Simulation summary

r²SCAN run on Ba2Sc2Te5 (barium scandium telluride) (Pnma) finished: calculated smallest direct gap = 0.87 eV
r²SCAN run on Ga2CuPN4 (I-42m) finished: bulk elastic modulus = 211 GPa
r²SCAN+rVV10 run on MgPd5P4 (P21/c) finished: E_f = -0.49 eV/atom
HSE06 run on Sc3Li2AsS4 (R-3m) finished: calculated smallest direct gap = 2.03 eV
r²SCAN+U run on CuFeTaO4F2 (Pna21) finished: mean atomic volume = 11.2 Å³/atom
r²SCAN run on ilmenite-type calcium metaplumbate finished: E_f = -1.96 eV/atom
the learned potential PET-OMATPES, at its own relaxed structure and not DFT's run on VMoCoSi (vanadium molybdenum cobalt silicide) (F-43m) finished: MLIP-relaxed volume = 12.58 Å³/atom, MLIP formation energy (MLIP-relaxed structures) = -0.264 eV/atom, formation energy with respect to competing phases, with relaxations and energies from the same ML interatomic potential = 199 meV per atom
r²SCAN+rVV10 run on Rb2HfTaTe6 (rubidium hafnium tantalum telluride) (Fm-3m) finished: E_f = -0.67 eV/atom
r²SCAN run on Sc2SrSiO6 (P-1) finished: calculated smallest direct gap = 5.30 eV
r²SCAN run on Ba3CuRu2O9 (Cmcm) finished: energy of the lowest non-altermagnetic order relative to the lowest altermagnetic order = -28.6 meV per magnetic atom
r²SCAN+U run on FeScTaO5 (iron scandium tantalum oxide) (Cmc21) finished: density ρ = 5.84 g/cm³, formation energy with respect to competing phases = 29 meV per atom
r²SCAN+U run on LuCu3O4 (Pm-3n) finished: density ρ = 8.25 g/cm³, total DOS at the Fermi energy = 0.221 per eV per atom
r²SCAN run on HoPdAs (holmium palladium arsenide) (Pnma), (101) facet finished: WF = 3.12 eV
derived from the RPA on the spins' coupling (on r²SCAN+U's orbitals) run on LTO lanthanum copper oxide finished: EFM − E_AFM for the lowest antiparallel configuration (RPA) = 196 meV per magnetic atom
r²SCAN+rVV10 run on MnSi2Bi (P2/m) finished: E_f = -0.13 eV/atom
r²SCAN run on Cu2Mo2O5 (copper molybdenum oxide) (Pmm2) finished: mean atomic volume = 12.8 Å³/atom
diffusion Monte Carlo on cohesion (with LDA's fixed nodes, against r²SCAN) run on BaZr2F10 (C2/c) finished: DMC correction to E_coh = 0.08 eV/atom
HSE06 run on Ba2PdO3 (barium palladium oxide) (Immm) finished: calculated band gap Eg = 1.68 eV
r²SCAN+rVV10 run on Hg4LiSbTe3 (P-43m) finished: bulk elastic modulus = 41 GPa
r²SCAN run on Lu-Ta-Ru-Sn compound LuTaRu4Sn2 (I41/amd), (101) facet finished: surface energy = 2.21 J/m2
r²SCAN run on Y4B3 (yttrium boride) (C2/m) finished: mean atomic volume = 20.3 Å³/atom
r²SCAN run on GdBiO3 (gadolinium bismuth oxide) (Cc) finished: G = 40 GPa, E = 107 GPa
r²SCAN+U run on titanite-type MnSi2O5 finished: E_f = -2.79 eV/atom
r²SCAN run on Zr-Fe-Al compound ZrFe4Al8 (I4/mmm) finished: calculated band gap Eg = 0.00 eV